Simulation summary

HfSiCSn in P3m1, no. 156
functional: MACE-MPA-0 (machine-learned potential)
volume: 18 Å³/atom

Tl6VNbO8 in Amm2, no. 38
functional: PET-OMAD-S (machine-learned potential)
volume: 19 Å³/atom

tricopper silicide (Cu3Si) in Fm-3m, no. 225
functional: PBEsol
volume: 12 Å³/atom

In3AlAs3Sb in Pmm2
functional: PET-OMAD-S (machine-learned potential)
volume: 28 Å³/atom